DFT results

Q: What does DFT-r2SCAN give for LiVO3 [P21/c]?
A: The mass density is 3.02 g/cc, the E_compound − E_competing phases is -8 meV/atom and the cohesion energy is 5.49 eV atom⁻¹.
When LiVO3 (monoclinic, C2/c) is measured, the density is 3.0005 g/cm³.

Q: What does r²SCAN+rVV10 give for Rb2TcCl6 [Fm-3m]?
A: The mass density is 3.33 g/cc, the E_compound − E_competing phases is -160 meV/atom and the cohesion energy is 3.55 eV atom⁻¹.

Q: What does DFT-r2SCAN give for triclinic Na₃LiWO₅ [P1̄, No. 2]?
A: The mass density is 4.98 g/cc, the E_compound − E_competing phases is -2 meV/atom and the cohesion energy is 4.93 eV atom⁻¹.

Task: estimate the DFT-r2SCAN result for ZrRhCu [Cmcm].
Answer: mass density 8.86 g/cc, E_compound − E_competing phases 10 meV/atom, cohesion energy 5.59 eV atom⁻¹ and DOS(E_F) 0.64 per eV per atom

Task: estimate the r²SCAN+rVV10 result for trigonal K₃BiAs₆Se₁₂ [P3̄, No. 147].
Answer: mass density 4.56 g/cc, E_compound − E_competing phases -14 meV/atom and cohesion energy 3.05 eV atom⁻¹

Q: What does r²SCAN+rVV10 give for rhombohedral Zn₃Al₂Te₆ [R3, No. 146]?
A: The mass density is 5.15 g/cc, the E_compound − E_competing phases is 19 meV/atom and the cohesion energy is 3.03 eV atom⁻¹.

Task: estimate the r²SCAN+rVV10 result for wolframite InTaO₄.
Answer: mass density 8.31 g/cc, E_compound − E_competing phases -62 meV/atom and cohesion energy 6.41 eV atom⁻¹

Q: What does DFT-r2SCAN give for hexagonal Nb₃AlB₈ [P6/mmm, No. 191]?
A: The mass density is 5.97 g/cc, the E_compound − E_competing phases is 43 meV/atom, the cohesion energy is 6.61 eV atom⁻¹ and the DOS(E_F) is 0.27 per eV per atom.